At the DFT-PBEsol level, VAs (P6$_{3}$/mmc) (on the lattice of VP) shows a density of states within about 0.2 eV of the Fermi level of 0.541 states/eV per atom and a mean Fermi velocity of 2.650 10⁵ m/s.

According to DFT-r2SCAN, WSi$_{2}$C$_{3}$ (P3m1) has a density of states within about 0.2 eV of the Fermi level of 0.244 states/eV per atom, a Drude plasma energy (mean over directions) of 2.790 eV, a Drude plasma energy (in the basal plane) of 3.180 eV, a Drude plasma energy (along c) of 1.765 eV, a resistivity times mean free path, ρλ (mean over directions) of 24.22 10⁻¹⁶ Ω m² and a resistivity times mean free path, ρλ (in the basal plane) of 19.04 10⁻¹⁶ Ω m².